Computed values

a freestanding (001)-oriented ZrO₂ thin film 6 cation layers thick, cut from the ferroelectric orthorhombic Pca2_1 phase (polar along c, 1×2 in-plane supercell, 2 ion pairs adsorbed (OH⁻ on the positive side, H⁺ on the negative side), 2 substitutional lutetium on zirconium sites and 1 oxygen vacancy per 53 Å² supercell, dopants in the cation plane nearest the positive polar surface) was studied in PBEsol on r2SCAN+rVV10 geometries (remark: not checked against measurements), where its E_sol(Lu), bixbyite Lu₂O₃ consumed, monoclinic ZrO₂ released equals -0.038 eV per Lu.
Within r2SCAN+rVV10, an isolated slab with 6 metal-atom layers built from bulk P21/c Hf₀.₅Zr₀.₅O₂ in the (001) orientation (layer-ordered Hf/Zr, (2×1) surface cell, no adsorbates, 2 Lu on Hf sites with 1 O vacancy per 53 Å² cell, dopants one cation layer below the surface on the face with the lower pre-doping vacuum level) (remark: not checked against measurements) is found to have an E_sol(Lu), bixbyite Lu₂O₃ consumed, monoclinic HfO₂ released of 0.485 eV per Lu and a change with doping in E_vac(high) − E_vac(low), with high and low denoting the faces as ranked before doping of -0.60 eV.